First-principles data

Formula, Case, Method, Remark, IIR per cell (E ⊥ surface) [km/mol]
α-cristobalite SiO2(101) surface with 4.9 single silanol groups per nm², "band of the Si-O stretch of O bonded to Hf and Si (mixed with the Hf-O stretch of O bonded to Hf and Si; one mode per cell) at the reacting site after the step O-HfCl3* + O → O-HfOCl2* + Cl (earlier: HfCl4 binds at O-H and loses Cl as HCl), 1.6 nm² cell", rev-vdW-DF2, not checked against measurements; the product may have lower forms, 170